With HISS, we obtain for Y₂IrPd₃ in R-3m, No. 166 (at 8 GPa) a density of states N(E) averaged over approximately EF ± 0.2 eV of 0.524 states/eV per atom. Calculations on MoIrCo in P2₁/m, No. 11 with LDA yield a density of states N(E) averaged over approximately EF ± 0.2 eV of 0.896 states/eV per atom.